First-principles data

| formula | system | theory | remark | thermodynamically stable charge state for EF at the In0.5Ga0.5As valence band maximum [e] | thermodynamically stable charge state at EF = E_CBM in In0.5Ga0.5As [e] |
|---|---|---|---|---|---|
| AsGaIn≡As• centre near the interface of Al2O3 on As-terminated In0.5Ga0.5As(001) | distance from interface 1 0.9 Å, within In0.5Ga0.5As, upper (001) face ending in As and adjoining Al2O3 | HSE06 hybrid DFT | one site in one model; shallow levels aren't counted; the carrier is trapped on other atoms nearby | 0.00 | -1 |